As1 Au2 Cs3 K1 P1 [Pm, no. 6] (under biaxial strain of -2% in the (001) plane) was studied in r2SCAN meta-GGA (remark: without LO-TO splitting), where its top optical phonon equals 293 cm-1.
Within HISS, Mg1 Si1 Zr1 [P-6m2, no. 187] is found to have a density of states within about 0.2 eV of the Fermi level of 0.182 states/eV per atom, a mean Fermi velocity of 5.398 10⁵ m/s, a shear modulus (Hill average) of 56.94 GPa, a Young's modulus (Hill average) of 144.4 GPa, an elastic constant C11 of 195.1 GPa and an elastic constant C12 of 90.83 GPa.
Al1 As1 In3 P1 Sb2 [Cm, no. 8] was studied in MACE-MPA-0 (machine-learned potential), where its bulk modulus equals 48 GPa.
Within HSE06 hybrid DFT, Cl4 Fr5 H1 [I4/m, no. 87] is found to have a calculated smallest direct gap of 4.090 eV.